Calculated properties

DFT-r2SCAN gives C substituting for Si at the (111) twin boundary in MnP-type NiSi (substituting for Si 1.1 Å from the boundary plane, one solute atom per 1.14 nm²) (remark: not checked against measurements) an E_seg relative to a substitutional site in bulk NiSi (negative if bound) of -1.15 eV.
rev-vdW-DF2 predicts that S substituting for Ni at the coincidence interface of Pnma NiSi(010) with two sheets of graphene (1 solute per 1.13 nm², 4:21 surface-cell coincidence, twist 12.6°, graphene strain 2.4% and 1%) (remark: not checked against measurements; an idealized interface, with no sites tried inside the graphene; the solute relaxes over 1 Å off that site) has a solute segregation energy to the energetically preferred site from a substitutional site in bulk NiSi (negative if bound) of -4.04 eV.
DFT-r2SCAN predicts that Ni substituting for Si at the coincidence interface of Pnma NiSi(010) with Ta-terminated WC-type TaN(0001) (substituting on the most open Si site, one antisite atom per 1.42 nm², matched at 5:19 surface cells, rotated by 7.4°, TaN strained by 3.5% and -3%) (remark: not checked against measurements; an idealized interface, with no sites tried inside the TaN) has an E_seg relative to a substitutional site in bulk NiSi (negative if bound) of -1.62 eV.